r²SCAN+rVV10 gives the (010) orthorhombic La<sub>5</sub>As<sub>4</sub>Se surface (space group Immm, no. 71) a surface energy of 0.78 J/m2.
r²SCAN+rVV10 predicts that rhombohedral In<sub>2</sub>Te<sub>2</sub>Se (space group R-3m, no. 166) has a density of 6.37 g/cm³, an energy above competing phases of 75 meV/atom, a cohesive energy of 3.01 eV/atom and a states at Fermi level of 0.23 per eV per atom.
r²SCAN gives trigonal Sr<sub>24</sub>Sb<sub>7</sub>(BO<sub>3</sub>)<sub>8</sub>P (space group P-3m1, no. 164) a bulk modulus of 58 GPa.
r²SCAN+U gives rhombohedral CdCo<sub>15</sub>(CO<sub>3</sub>)<sub>16</sub> (space group R-3, no. 148) a largest atomic moment of 2.65 μB, a magnetisation of 0.05 T and a lead of parallel spins over the best other order of -6 meV per magnetic atom.